[r²SCAN+rVV10] boron nitride (P6_3/mmc), layered hexagonal structure, (10-10)[-12-10] shear, other stresses relaxed (remark: past the first instability in r2SCAN+rVV10): normal strain εn across the shear plane at γ = 24.5% = 3.1 %, normal strain εn across the shear plane at γ = 28% = 3.8 %, normal strain εn across the shear plane at γ = 31.5% = 4.7 %, normal strain εn across the shear plane at γ = 35% = 5.6 %, normal strain εn across the shear plane at γ = 38.5% = 6.4 %, normal strain εn across the shear plane at γ = 42% = 7.2 %
[LAK on r²SCAN geometries] a-In–Ga–Zn–O with cation ratio In:Ga:Zn = 3:2:1, Zn atom (neighbours O at 1.93, 1.96 and 1.99 Å; H at 1.63 Å; nearest metal In at 3.12 Å; 1.63 Å from the defect) at an O vacancy holding two H (charge +2; as one H on metal and a hydroxyl; the missing O was bonded to 1 In, 1 Ga and 1 Zn; nearest metals Zn at 1.9 Å, Ga at 1.9 Å, In at 2.3 Å, Ga at 3.3 Å and In at 3.7 Å) (remark: such values missed their lab check; a learned potential made the glass): C_Q(⁶⁷Zn) = 15.5 MHz, quadrupolar asymmetry parameter ηQ = 0.63
[HSE] monoclinic zirconia (P2_1/c), Sc dopant on a Zr site next to a N dopant on an O site (ScZr–NO), charge -1, spin 1/2, on the O site with 4 Zr at a mean 2.21 Å, about C1 symmetry, nucleus: O with 4 Zr at 2.14 to 2.32 Å, 2.63 Å from the atom with the most spin (remark: this charge is never the stable one): ¹⁷O A_iso = -10.2 MHz, uniaxial hyperfine constant b of the oxygen-17 nucleus (A∥ = a + 2b) = -4.23 MHz, ¹⁷O quadrupolar coupling constant CQ = -0.71 MHz, electric field gradient asymmetry parameter = 0.78, Voronoi spin population of the atom = 0.024 electrons, s-orbital spin population in the atom's PAW sphere = 0.001 electrons
[r²SCAN+rVV10//rev-vdW-DF2] SiBr3I(ads) on Mo5Si3(110) with Si termination (remark: the same calculation in rev-vdW-DF2 missed its lab check on binding energies): ΔG_ads (harmonic approximation, 200 °C, 10 Pa) = 0.56 eV, ΔG_ads (harmonic approximation, 300 °C, 10 Pa) = 0.82 eV, ΔG_ads (harmonic approximation, 400 °C, 10 Pa) = 1.08 eV
[r²SCAN+rVV10] one Xe atom on free-standing monolayer h-BN with a 16-atom hole (four rings, fused as in pyrene) whose 10 rim atoms each carry one H, saddle-point configuration for permeation, upper denotes one of the optimized defect's two different faces (remark: within the noise): ω_max of the guest (harmonic, fixed sheet) = 62 cm⁻¹, 2nd highest harmonic vibrational frequency of the guest (sheet fixed) = 46 cm⁻¹, real wavenumber along the path with the sheet held still = 26 cm-1
[r²SCAN+rVV10] lone Ru adatom on pristine Si(100) (asymmetric dimers, p(2×2) periodicity), with any surface reaction taken into account (remark: this method missed its lab check; an atom lies within the surface; it reacts with the surface, and a lower structure may well be missing): adsorption energy relative to the isolated gas-phase atom (positive = exothermic) = 7.48 eV
[HSE06 ΔSCF on r²SCAN+rVV10 geometries] (-111)-oriented monoclinic HfO2 after surface hydroxylation (2.3 × 10¹⁴ terminal and 2.3 × 10¹⁴ bridging OH groups/cm²), C atom (in C8H10O2Ru; bonded to O and Ru; one of 2 alike) of the adsorbed product of the step Ru(dmbd)(CO)3 → Ru(dmbd)(CO)2* + CO (dmbd = 2,3-dimethylbutadiene), adsorbate coverage of 0.76 per nm² (remark: not checked against measurements; the product may have lower forms): core-level C 1s binding-energy shift (relative to C bonded to O and Ru in gaseous Ru(dmbd)(CO)3) = -1.06 eV
[optB88-vdW on rev-vdW-DF2 geometries] clean (110) facet of NiAl, ordered monolayer of the amine C10H6F17N (R-NH2 → RNH2*, R = 1H,1H,2H,2H-perfluorodecyl), 2.89 molecules per square nanometre, with 1 in the computational cell (remark: not checked against measurements): energy of reaction per attached molecule starting from the unfunctionalised substrate and the gas (negative if downhill) = -2.09 eV
[dielectric-dependent range-separated hybrid r²SCAN] Ta substituting for S in free-standing monolayer 2H-MoS2 (remark: such values missed their lab check): (+1/0) charge transition level above the VBM = 1.53 eV, (+1/0) charge transition level below the CBM = 1.22 eV, (+1/0) charge transition level relative to the vacuum level = -5.13 eV, (0/−1) charge transition level above the VBM = 2.58 eV, (0/−1) charge transition level below the CBM = 0.18 eV, (0/-1) charge transition level relative to the vacuum level = -4.08 eV
[LAK with a full core hole on r²SCAN geometries] amorphous In-Ga-Zn oxide (In:Ga:Zn = 4:2:3), O atom (neighbours In at 2.10 Å (which has 5 O), In at 2.15 Å (5 O), In at 2.21 Å (5 O), In at 2.52 Å (6 O); 2.56 Å from the defect) at an O vacancy (charge 0; the missing O was bonded to 3 In; nearest metals In at 1.5 Å, In at 2.1 Å, In at 2.5 Å, Zn at 2.8 Å and Zn at 3.3 Å), 1 eV broadening, energy scale calibrated to ZnO's measured peak (remark: not checked against measurements; a learned potential made the glass): O K-edge XANES peak height (absolute cross section, peak 1 of 4) = 0.68 Mb, O K-edge XANES peak height (absolute cross section, 2nd of 4 peaks) = 0.68 Mb, absolute height of the 3rd of 4 oxygen K-edge absorption peaks = 0.60 Mb, σ_peak (O K-edge, peak 4 of 4) = 0.42 Mb
[BEEF-vdW on rev-vdW-DF2 geometries] bare Au(111), ordered monolayer of the amine C12H27N (R-NH2 → RNH2*, R = dodecyl) (remark: this kind of calculation missed its lab check; without the herringbone reconstruction; at one density or more, not every molecule is bonded to the surface): SAM packing density with the lowest energy per adsorbate (3.92 vs 4.58 vs 5.49) = 5.49 molecules/nm²
[r²SCAN] amorphous In-Zn mixed oxide with a molar In-to-Zn ratio of 1:2, In atom (bonded to 6 O; 3.96 Å from the defect) at an O vacancy (charge +2; the missing O was bonded to 2 In and 2 Zn; nearest metals Zn at 2.2 Å, Zn at 2.7 Å, In at 2.8 Å, In at 3.0 Å and Zn at 3.1 Å) (remark: such values missed their lab check, which had only other elements; a learned potential made the glass): ¹¹⁵In NMR quadrupolar coupling parameter C_Q = 149 MHz, quadrupolar asymmetry parameter ηQ = 0.56
[transition-state theory with Eckart tunneling on PBE0-D3(BJ)//ωB97X-D3(BJ)] gas-phase reaction Ni(allyl)Cp + SiH(CH3)3 → NiHCp + Si(CH2CHCH2)(CH3)3 (remark: not checked against measurements; part of the path wasn't followed, so the barrier may be higher; needs a change of spin, so may be far slower): log10 of the singlet-channel high-pressure limiting rate coefficient in cm³ molecule⁻¹ s⁻¹ at 100 °C = -30.4, log10 of the singlet-channel high-pressure limiting rate coefficient in cm³ molecule⁻¹ s⁻¹ at 200 °C = -27.2, log10 of the singlet-channel high-pressure limiting rate coefficient in cm³ molecule⁻¹ s⁻¹ at 300 °C = -25.0, log10 of the singlet-channel high-pressure limiting rate coefficient in cm³ molecule⁻¹ s⁻¹ at 400 °C = -23.5
[r²SCAN+rVV10] clean Ag(111) surface after uptake of 4.6 F atoms/nm², reaction F(g) → F(surface), surface unit cell of 0.86 nm² (remark: this method missed its lab check): mean ΔE_rxn from zero up to this coverage = -3.74 eV
[harmonic transition-state theory on r²SCAN+rVV10//rev-vdW-DF2] reaction SiH2I2* → SiHI2* + H* on Si-terminated MnP-type RhSi(011) (axes b < a < c) precovered with 4.4 CH2CHCH2 per nm², 1.58 nm² surface supercell (remark: the same calculation in rev-vdW-DF2 missed its lab check on clean surfaces' barriers; the barrier may be too low, as DFT didn't follow the whole path): decadic logarithm of the forward rate coefficient in s⁻¹ at 200 °C = 1.0, decadic logarithm of the forward rate coefficient in s⁻¹ at 300 °C = 3.1, decadic logarithm of the forward rate coefficient in s⁻¹ at 400 °C = 4.5, log10(reaction probability per collision from the gas) at 300 °C, site blocking by the layer ignored = -9.7
[r²SCAN+rVV10] La/Nb co-doped tetragonal ZrO2 (P42/nmc) with 6.25% La and 6.25% Nb on the cation sites, polar-phase (001) in-plane lattice, ε∥ = -2%, this phase in its lowest-energy epitaxial orientation, single quasirandom Zr28La2Nb2O64 supercell (remark: this method missed its lab check): relative energy with respect to the ferroelectric Pca2_1 film = -13.3 meV per formula unit
[r²SCAN] a-In–Ga–Zn–O with cation ratio In:Ga:Zn = 1:3:6, O atom (bonded to 1 Ga and 2 Zn; to 1 In, 1 Ga and 2 Zn without the defect; 3.04 Å from the defect) at an O vacancy holding one H (charge -1; as H on metal; the missing O was bonded to 1 In, 1 Ga and 2 Zn; nearest metals Zn at 1.9 Å, Zn at 2.0 Å, Ga at 2.0 Å, In at 2.2 Å and Zn at 2.8 Å) (remark: not checked against measurements; a learned potential made the glass; it may ionize in a larger cell; metals trap two of the electrons, and in HSE06 such forms are almost never as stable as charge +1; without the cell's charged background, about 0.2 eV higher per unit of positive charge; with the core hole its sign may differ): initial-state ΔBE(O 1s) vs. the O mean in the defect-free film = -0.26 eV, initial-state oxygen 1s core-electron binding energy minus that of the same atom without the defect = -0.10 eV
[DD-r²SCAN] 3C-silicon carbide (F-43m), Co dopant on a Si site (CoSi), net spin moment: 4 μB for charge -1, 3 μB for charge -2 (remark: the spin is unsure; such barriers missed their lab check, and real ones can be far lower): classical electron capture barrier at charge -1 from the configuration coordinate diagram = 0.06 eV, activation barrier for capture of an electron at charge -1, Marcus model = 0.05 eV
[r²SCAN on HSE06 geometries] alpha-alumina (R-3c), Zr dopant on an Al site next to a Hf dopant on an Al site (ZrAl–HfAl), charge -1, spin 1/2, about C1 symmetry, nucleus: Al with 6 O at 1.82 to 1.99 Å, 3.23 Å from the atom with the most spin (remark: the isotropic part lacks core polarization): a_iso(²⁷Al) = 18.9 MHz, ²⁷Al dipolar hyperfine coupling b (A∥ = a_iso + 2b) = 0.39 MHz
[r²SCAN with HSE06 band edges] luzonite-type Ga3AlAs4, N dopant on an As site (NAs), atomically ordered alloy, growth limit most favourable to defect formation, nitrogen and arsenic chemical potentials of -2.01 and 0 eV, respectively, measured from the elements (remark: not checked against measurements): E_f(q = 0, EF = E_VBM) = 3.03 eV, defect formation energy E^f for a mid-gap Fermi level = 3.03 eV
[HSE] alpha-quartz silica, F interstitial defect next to an Al dopant on a Si site (F(i)–Al(Si)), most stable configuration of each charge state (remark: the pair may not be bound; not checked against measurements): change in charged-state formation energy at EF = VBM, q = -2, hydrostatic ΔV/V = -1.5% = 121 meV, change in charged-state formation energy at EF = VBM, q = -2, hydrostatic ΔV/V = +1.5% = -124 meV, E_form(ε_biax = -2%) − E_form(ε_biax = 0), (001) plane, q = -2, EF = EV = 296 meV, E_form(ε_biax = +2%) − E_form(ε_biax = 0), (001) plane, q = -2, EF = EV = -329 meV, strain-induced shift in formation energy for the lowest-energy defect orientation, uniaxial stress along [100], -1% strain, q = -2, EF = E_VBM = 53 meV, strain-induced shift in formation energy for the lowest-energy defect orientation, uniaxial stress along [100], +1% strain, q = -2, EF = E_VBM = -120 meV
[LAK with a full core hole on r²SCAN geometries] amorphous Ga-Zn mixed oxide with a molar Ga-to-Zn ratio of 5:1, O atom (neighbours Ga at 1.86 Å (which has 4 O), Ga at 1.90 Å (5 O), Ga at 2.13 Å (5 O), Zn at 2.15 Å (3 O); 3.45 Å from the defect) at an O vacancy (charge 0; the missing O was bonded to 2 Ga and 1 Zn; nearest metals Zn at 1.6 Å, Ga at 1.7 Å, Ga at 1.7 Å, Ga at 3.2 Å and Ga at 3.7 Å) (remark: such values missed their lab check; a learned potential made the glass): E_onset(with defect) − E_onset(without defect) for the same atom's O K-edge absorption = -0.23 eV, E_centroid(with defect) − E_centroid(without defect) for the same atom's O K-edge absorption = 0.05 eV
[LAK on r²SCAN geometries] a-In–Ga–Zn–O with cation ratio In:Ga:Zn = 2:3:1, O atom (bonded to 1 In and 2 Ga; to 3 In and 1 Ga without the defect; 2.57 Å from the defect) at interstitial H (charge -1; as H on metal; nearest metals In at 1.8 Å, Ga at 1.9 Å, In at 2.5 Å, Zn at 2.6 Å and In at 3.2 Å) (remark: such values missed their lab check; a learned potential made the glass; usually not the lowest form at this charge): electric quadrupole coupling constant C_Q of the O-17 nucleus = -3.75 MHz
[LDA on PBEsol geometries] WC (P-6m2), randomly placed Mo atoms on W sites, 11.8 per 100 lattice sites, or 24% of the W sites: N(EF) = 0.18 states/(eV atom)